Crystal; Symmetry; Functional; Optical absorption per unit volume of a small spherical particle in water between 400 and 700 nm [μm²/μm³]; Optical absorption per unit volume of a small spherical particle in water between 700 and 1350 nm [μm²/μm³]
CaW2B6; Immm; r2SCAN; 17; 7.5
La2Pd3Ge5; Ibam; r2SCAN; 17; 6.0
TaFe2Zn; Fm-3m; r2SCAN; 12; 4.8
Mg3Ru2PtSn3; P-62m; r2SCAN; 15; 6.7
Pd8Ag2Bi; C2/m; r2SCAN; 18; 4.3
Y6P2TeSe3; C2/m; r2SCAN; 19; 18
PdAu2O4; P4/ncc; r2SCAN; 13; 5.0
Sc2RhSi2; C2/m; r2SCAN; 15; 5.9